Simulation summary

MgTi2Pt2 [P4/mbm], (100) surface, 7.5 Å film
functional: PBEsol
work function: 4.19 eV

(101)-oriented Ti₄Co₅Cu surface [P4/mmm], 8.7-Å-thick slab
functional: r2SCAN+rVV10
remark: doubtful
magnetic moment per atom: 0.35 μ_B/atom

CaNbO3 [R3c], Ag substituting for Ca, 1 in 6
functional: r²SCAN
remark: doubtful
lattice parameter c: 13.65 angstrom

(100)-oriented Sc₂Se surface [Pnma], 3.6-Å-thick slab
functional: r2SCAN+D3(BJ)-ATM
surface energy: 1.15 J/m²

Cd₃Hg₂Se₄Te [P1], substitutional Cu on the Hg site (Cu_Hg) (next to 2 Se and 2 Te), 1 of 6 replaced
functional: r2SCAN+D3(BJ)
remark: doubtful: the moment doesn't fit the electron count, so bands are partly filled on this k-mesh
calculated E_LUMO − E_HOMO: 0.000 eV

TaRh [Pmma], substitutional Ti on the Ta site (Ti_Ta) (site 1 of 2), 1 of 12 replaced
functional: HSE06
energy of substitution: -0.44 eV

Ti2Ni [Fd-3m], Pt substituting for Ni, 1 in 8
functional: r²SCAN
lattice parameter a: 11.31 angstrom
mean distance between the dopant and its 12 nearest neighbours: 2.758 angstrom
volume change per atom: 1.766 %

(100)-oriented Rh₂PtIn surface [I4/mmm], 8.0-Å-thick slab
functional: r2SCAN+SOC
work function: 4.90 eV